First-principles data

harmonic transition-state theory on rev-vdW-DF2 run on reaction Al(Me-amd)* → Al* + Me-amd* on Al-terminated NiAl(100), Me-amd: N,N'-dimethylacetamidinate (remark: this method missed its lab check on barriers) finished: log10(k_f/s⁻¹) at 200 °C = 6.2, log10(k_f/s⁻¹) at 300 °C = 7.4, log10(k_f/s⁻¹) at 400 °C = 8.3, log10(k_rev/s⁻¹) at 300 °C, per site at unit coverages = 3.5
harmonic transition-state theory on optB88-vdW//rev-vdW-DF2 run on decomposition of surface-bound NHNH to surface-bound NHN and hydrogen adatom on Ir(100) (remark: the same calculation in rev-vdW-DF2 missed its lab check on barriers) finished: log10(k_f/s⁻¹) at 200 °C = 2.5, log10(k_f/s⁻¹) at 300 °C = 4.4, log10(k_f/s⁻¹) at 400 °C = 5.8, log10(k_rev/s⁻¹) at 300 °C, per site at unit coverages = 4.0, log10 of the reaction probability per incident gas molecule at 300 °C = 0.0
harmonic transition-state theory on r2SCAN+rVV10//rev-vdW-DF2 run on reaction HI* → H* + I* on Ru(0001) precovered with 1.3 dmpd per nm², 1.59 nm² cell, dmpd: 2,4-dimethylpentadienyl (remark: the same calculation in rev-vdW-DF2 missed its lab check on clean surfaces' barriers; an adsorbed state may be short-lived; the saddle is mainly another motion than the bond's breaking) finished: log10(k_f/s⁻¹) at 200 °C = 9.7, log10(k_f/s⁻¹) at 300 °C = 10.2, log10(k_f/s⁻¹) at 400 °C = 10.6
harmonic transition-state theory on optB88-vdW//rev-vdW-DF2 run on CHCHCH* → C2H2* + CH* on Rh(100) (remark: the same calculation in rev-vdW-DF2 missed its lab check on barriers) finished: log10(k_f/s⁻¹) at 200 °C = 3.1, log10(k_f/s⁻¹) at 300 °C = 4.9, log10(k_f/s⁻¹) at 400 °C = 6.2, log10(k_rev/s⁻¹) at 300 °C, per site at unit coverages = -1.3
harmonic transition-state theory on rev-vdW-DF2 run on reaction Ni(NO)* → Ni* + NO* on Ni/Si-terminated NiSi(010) (axes b < a < c) (remark: this method missed its lab check on barriers) finished: log10(k_f/s⁻¹) at 200 °C = 7.7, log10(k_f/s⁻¹) at 300 °C = 8.6, log10(k_f/s⁻¹) at 400 °C = 9.2, log10(k_rev/s⁻¹) at 300 °C, per site at unit coverages = 4.4
harmonic transition-state theory on r2SCAN+rVV10//rev-vdW-DF2 run on reaction Rh(CH2CHCH2)(CO)2* → Rh(CH2CHCH2)(CO)* + CO* on Si-terminated MnP-type RhSi(011) (axes b < a < c) precovered with 7.6 Cl per nm², lateral cell area: 1.58 nm² (remark: the same calculation in rev-vdW-DF2 missed its lab check on clean surfaces' barriers; the layer rearranges into a higher form than its reference, and a lower one may exist; may be too fast, as any rise to the separated fragments isn't counted) finished: log10(k_f/s⁻¹) at 200 °C = 12.2, log10(k_f/s⁻¹) at 300 °C = 12.6, log10(k_f/s⁻¹) at 400 °C = 12.8, log10 of the reactive sticking coefficient at 300 °C, neglecting site blocking by the layer = 0.0
harmonic transition-state theory on optB88-vdW//rev-vdW-DF2 run on reaction Co(iPr-dad)2* → Co(CH3CH(CH3)NCHCNCH(CH3)CH3)(iPr-dad)* + H* on Co/Si-terminated CoSi(100) precovered with 1.9 N(CH3)2 per nm², 1.56 nm² cell, iPr-dad: 1,4-diisopropyl-1,4-diazabutadiene (remark: the same calculation in rev-vdW-DF2 missed its lab check on clean surfaces' barriers; may be too fast, as any rise to the separated fragments isn't counted) finished: log10(k_f/s⁻¹) at 200 °C = 11.5, log10(k_f/s⁻¹) at 300 °C = 12.3, log10(k_f/s⁻¹) at 400 °C = 12.8
harmonic transition-state theory on rev-vdW-DF2 run on CHCHCHCHC* → CHCHCHC* + CH* on Pt(111) (remark: this method missed its lab check on barriers) finished: log10(k_f/s⁻¹) at 200 °C = 0.3, log10(k_f/s⁻¹) at 300 °C = 2.6, log10(k_f/s⁻¹) at 400 °C = 4.2, log10(k_rev/s⁻¹) at 300 °C, per site at unit coverages = 2.0